The reaction [C4H9S]* + HfCpCl3 → Cl* + [C4H9S]Hf(C5H5)Cl2 (HfCpCl3 = trichloro(cyclopentadienyl)hafnium) at a full inhibitor layer of butanethiol (bound by BuSH + OH* → C4H9S* + H2O; 3.3 per nm²), less one molecule per cell, on amorphous HfO2 with 6.7 OH per nm² (1.19 nm² cell) was studied in r2SCAN+rVV10 (remark: not checked against measurements; an unconfirmed saddle; one patch of a glass that a learned potential made), where its ΔE‡ relative to the separated reactants equals -0.34 eV and its energy barrier with respect to the adsorbed state equals 1.15 eV.
Within r2SCAN+rVV10, the reaction AlH3(NMe3) → AlH3* + NMe3 (AlH3(NMe3) = trihydrido(trimethylamine)aluminium) on amorphous SiO2 film surface with an areal OH density of 4.1/nm² (in-plane cell area 1.45 nm²) (remark: one patch of a glass that a learned potential made; the slab has a lower form) is found to have a product-state length of the newly formed Al–O bond of 1.96 angstrom.
Tricarbonyl(1,3-cyclohexadiene)ruthenium adsorbed on a full inhibitor layer of aniline (bound by aniline → C6H6N* + ½ H2; 4.5 per nm²) on clean (100)-oriented TiN surface (1.78 nm² surface unit cell, gas-phase pressure of 10 Pa) was studied in transition-state theory on rev-vdW-DF2//r2SCAN+rVV10 (remark: not checked against measurements; with estimated vibrations), where its log10 of the equilibrium site occupancy (fraction of sites) by the intact molecule at 250 °C, neglecting reactions equals -10.9.
Within transition-state theory on r2SCAN+rVV10, the reaction Si(OH)(OtBu)3 → Si(OtBu)3* + OH* (Si(OH)(OtBu)3 = tris(tert-butoxy)(hydroxy)silane) at a full inhibitor layer of (dimethylamino)trimethylsilane (bound by SiMe3(NMe2) → SiC5H14N* + ½ H2; 2.0 per nm²) on bare W(110) (1.48 nm² cell, gas at 10 Pa) (remark: not checked against measurements; a product has no bond to the surface, and might desorb; an unconfirmed saddle; its electronic state is in doubt; other bonds change too; with estimated vibrations) is found to have a base-10 logarithm of the reverse rate coefficient in s⁻¹ at 250 °C of -15.3.